{"compound": "Cu4AlVO8", "space_group": "No. 10", "method": "GGA-PBE", "volume [Å³/atom]": 10.4}
{"compound": "Y2ScAlN4", "space_group": "No. 139", "method": "mBJ", "harmonic mean of the directional hole effective masses [mₑ]": 0.425}